DFT results

formula & symmetry & system & functional & remark & result \\
\hline
hexagonal Ti$_4$AsInN$_2$ & P$\bar{6}$m2, no. 187 & - & PET-OMat-S (machine-learned potential) & - & Hill shear modulus 82.95 GPa; Hill Young's modulus E$_H$ 209.4 GPa; elastic modulus C$_{11}$ 231.8 GPa; elastic modulus C$_{12}$ 83.06 GPa; elastic modulus C$_{13}$ 111.3 GPa; elastic modulus C$_{33}$ 254.1 GPa \\
Ta2NbC2N & Cm & - & SevenNet-l3i5 (machine-learned potential) & - & formation energy per atom -0.5 eV per atom \\
tetragonal intermetallic SrAu$_2$Sn$_2$ & I4/mmm, no. 139 & - & PBEsol & - & c-axis resistivity–mean free path product 18.85 10⁻¹⁶ Ω m² \\
In2Al5As4Sb3 & R3m & - & HSE06 & - & calculated direct band gap 0.433 eV; directionally averaged hole effective mass (harmonic mean) 0.218 m₀ \\
rhombohedral LiSr$_2$O$_6$I & R$\bar{3}$, no. 148 & - & SevenNet-l3i5+D3(BJ) (machine-learned potential) & - & lowest zone-center optical phonon frequency (negative if imaginary) 29.69 1/cm \\
orthorhombic intermetallic Ru$_2$AuAl$_3$ & Cmmm, no. 65 & - & SevenNet-l3i5 (machine-learned potential) & - & V/N 14 Å^3/atom \\
tetragonal SrAuIn$_2$Ge (strontium gold indium germanide) & I4mm, no. 107 & - & LDA & - & formation energy per atom -0.5 eV per atom \\
rhombohedral Hf$_4$Pt$_3$NiGe$_4$ (hafnium platinum nickel germanide) & R3m, no. 160 & - & PBEsol & - & Debye temperature (elastic) 296.9 K \\
Mg2SSe & P3m1 & - & r2SCAN & - & lowest zone-center optical phonon frequency (negative if imaginary) 76.48 1/cm; mean κ$_{lat}$ (T = 300 K) 19.64 W/mK; κ$_L$ perpendicular to c at 300 K 21.80 W/mK; phonon thermal conductivity along the c-axis at 300 K 15.32 W/mK; average κ$_L$ at 300 K (isotopically pure) 21.06 W/mK \\
hexagonal Cd$_2$InN (cadmium indium nitride) & P6$_3$/mmc, no. 194 & - & PBEsol & - & density of electronic states g(E) within roughly 0.2 eV on either side of the Fermi level 0.465 states/eV per atom \\
monoclinic YSeO$_3$F & P2$_1$/m, no. 11 & - & r2SCAN & without LO-TO splitting & top zone-centre optical mode 866 1/cm \\
tetragonal intermetallic MgScTi & I4mm, no. 107 & - & r2SCAN & - & in-plane ρλ product 16.67 10⁻¹⁶ Ω m²; c-axis resistivity–mean free path product 64.78 10⁻¹⁶ Ω m² \\
cubic intermetallic ScAgCuCd & F$\bar{4}$3m, no. 216 & at the lattice parameters of ScAgCuIn & PBEsol & - & calculated energy gap 0.0 eV \\
orthorhombic K$_4$IBrCl$_2$F$_4$ & Amm2, no. 38 & - & PBEsol & - & directionally averaged hole effective mass (harmonic mean) 1.518 m₀; Hill shear modulus 4.30 GPa; Hill Young's modulus E$_H$ 12.06 GPa; highest phonon frequency at q = 0 for the cell used in the calculation 355.1 1/cm; enthalpy of mixing ΔH$_{mix}$ from the I4mm end members K$_2$BrClF$_2$ and K$_2$IClF$_2$ -0.647 meV per atom; Poisson's ratio (Hill) 0.402 \\
cubic intermetallic HfRuAl$_2$ & F$\bar{4}$3m, no. 216 & - & LDA & - & formation energy per atom -0.5 eV per atom \\
monoclinic Ga$_2$Si$_2$O$_7$ & C2/m, no. 12 & - & SevenNet-0 (machine-learned potential) & without LO-TO splitting & top zone-centre optical mode 1170 1/cm \\